Simulation summary

GdBa2SbO6 (#148) was studied in r2SCAN, where its average on-site plus induced spin moment μ_s per Gd equals 7 μB. PtPdMgSc (#99) was studied in r2SCAN, where its ε_2 at 3 eV excluding the intraband (Drude) term equals 7.1 and its ε_2 at 5 eV excluding the intraband (Drude) term equals 9.0. ordered Ba0.5Sr0.5Au2 (#71) was studied in r2SCAN, where its total DOS at the Fermi energy calculated with SOC equals 0.30 per eV per atom. SrCl2O4 (#68) was studied in r²SCAN+rVV10, where its electron effective mass along [100] equals 0.64 mₑ, its effective mass of electrons along the crystallographic c axis equals 0.64 mₑ and its electron effective mass along the b axis equals 1.0 mₑ.